Compound & System & Method & Remark & Result \\
\hline
thermal ALD of Al3Ta on Al-terminated Al3Ta(110) from Ta(CH3)3Cl2, then Al(CH3)2Cl, then H2 & doses: 10 Pa for 2 s then 100 Pa for 10 s then 100 Pa for 10 s, with 5 s purges & a mean-field microkinetic model on r2SCAN+rVV10//rev-vdW-DF2 (worse than guessing on published processes) & this model missed its lab check; growth from the precursor alone may be false; the model has no sink for the precursor's carbon, so any that stays limits growth; saturation is unsure, as dense layers rebuild the surface; the cycles deposit an excess of the co-reactant's metal, with solid C favoured; the co-reactant alone keeps depositing its own metal & net Al growth per cycle (300 °C) 1.1 atoms/nm²; net Ta growth per cycle (300 °C) 0.00 atoms/nm²; net Al growth per cycle (400 °C) 110 atoms/nm²; net Ta growth per cycle (400 °C) 0.089 atoms/nm² \\
CoAl atomic layer deposition (thermal, dose order Co(iPr-dad)2, Al(CH$_3$)$_3$, H$_2$, starting surface Al/Co-terminated CoAl(110)) & doses: 10 Pa for 2 s then 100 Pa for 10 s then 100 Pa for 10 s, with 5 s purges, iPr-dad: 1,4-diisopropyl-1,4-diazabutadiene & a mean-field microkinetic model on optB88-vdW//rev-vdW-DF2 (worse than guessing on published processes) & this model missed its lab check; the model has no sink for the precursor's carbon, so any that stays limits growth; self-limited growth, off the film's composition, with solid Al4C3 favoured & net Al growth per cycle (300 °C) 3.5 atoms/nm²; net Co growth per cycle (300 °C) 0.46 atoms/nm² \\
thermal ALD of TiAl on Al-terminated γ-TiAl(110) from Ti(N(CH3)2)3Cp, then Al(CH3)2Cl, then H2 & doses: 10 Pa for 2 s then 100 Pa for 10 s then 100 Pa for 10 s, with 5 s purges & a mean-field microkinetic model on r2SCAN+rVV10//rev-vdW-DF2 (worse than guessing on published processes) & this model missed its lab check; the model has no sink for the precursor's carbon, so any that stays limits growth; the slab's lower magnetic state isn't used; no growth of TiAl, with solid TiC favoured; that may be false, as this functional puts deposition too far uphill; not yet steady & net Al growth per cycle (200 °C) 0.050 atoms/nm²; net Ti growth per cycle (200 °C) 0.00 atoms/nm² \\
thermal ALD of Al3Ti on Al-terminated Al3Ti(110) from TiBr4, then Al(CH3)3 & doses: 10 Pa for 2 s then 100 Pa for 10 s, with 5 s purges & a mean-field microkinetic model on optB88-vdW//rev-vdW-DF2 (worse than guessing on published processes) & this model missed its lab check; saturation is unsure, as dense layers rebuild the surface; the cycles deposit an excess of the co-reactant's metal, with solid C favoured; the co-reactant alone keeps depositing its own metal & net Al growth per cycle (400 °C) 2.9 atoms/nm²; net Ti growth per cycle (400 °C) 0.00 atoms/nm² \\